First-principles data

With Stillinger-Weber (force field), we obtain for ordered Hg0.75Cd0.25Se (space group R3m) a lowest zone-center optical phonon frequency (negative if imaginary) of 33.46 cm-1.
Calculations on Tl2SnTe (space group I-42d) with SevenNet-0 (machine-learned potential) yield a lowest zone-center optical phonon frequency (negative if imaginary) of 18.11 cm-1.